Calculated properties

Calculations on Sn6Fe6Ti (P6/mmm, No. 191) with r2SCAN (remark: not the ground state) yield a density of states within about 0.4 eV of the Fermi level of 0.445 states/eV per atom, a spin polarisation near the Fermi level of -25.12 % and a largest spin moment on one atom of 2.659 μB. With PBEsol, we obtain for vanadium on the Mo site in MoNb3 (Fm-3m, No. 225) (site fraction 1/8) a density of states within about 0.4 eV of the Fermi level of 1.123 states/eV per atom. With r2SCAN, we obtain for Sn_Al in Al2Au4ScCa (R-3m, No. 166) (site fraction 1/8) a density of states within about 0.4 eV of the Fermi level of 0.370 states/eV per atom. Calculations on Cu_Co in Ni2Pt5Co2Fe (P4/mmm, No. 123) (10% Cu-doped) with r²SCAN+rVV10 yield a density of states within about 0.4 eV of the Fermi level of 0.837 states/eV per atom, a spin polarisation near the Fermi level of -59.28 %, a net spin moment of the cell of 53.11 μB and a largest spin moment on one atom of 3.285 μB. With HSE06, we obtain for InSc2YN (P2/m, No. 10) a density of states within about 0.4 eV of the Fermi level of 0.402 states/eV per atom. Calculations on O substituting for F in NaRhF6 (Fm-3m) (4.17% O) with LDA (remark: doubtful: the average over energy may be far from the value at the Fermi level itself, and can even change the other way) yield a density of states within about 0.4 eV of the Fermi level of 0.551 states/eV per atom. Calculations on K_Sr (site 2 of 2) in CuSr2Si (R3m, No. 160) (site fraction 1/26) with PBEsol yield a density of states within about 0.4 eV of the Fermi level of 0.679 states/eV per atom. Calculations on Zr substituting for Hf in HfTiGe (P31m) (1 in 9) with HSE06 yield a density of states within about 0.4 eV of the Fermi level of 0.421 states/eV per atom. With r2SCAN, we obtain for Zn_Ni (site 3 of 4) in Al7Cu3Ni4 (Amm2, No. 38) (25% Zn-doped) a density of states within about 0.4 eV of the Fermi level of 0.281 states/eV per atom. With HSE03, we obtain for v_Ca (q = 0) (site 3 of 6) in ZnCa3Sr (Cm, No. 8) (30-atom supercell) a density of states within about 0.4 eV of the Fermi level of 0.942 states/eV per atom. Calculations on a neutral H interstitial in Sr2CoO2Cl2 (I4/mmm) (35-atom cell) with PBEsol yield a density of states within about 0.4 eV of the Fermi level of 0.378 states/eV per atom, a spin polarisation near the Fermi level of -78.65 %, a net spin moment of the cell of 11 μB and a largest spin moment on one atom of 2.041 μB. With r2SCAN, we obtain for Al_Si (site 3 of 3) in Ni3Co2Si10 (I4/mmm, No. 139) (10% Al-doped) a density of states within about 0.4 eV of the Fermi level of 0.191 states/eV per atom.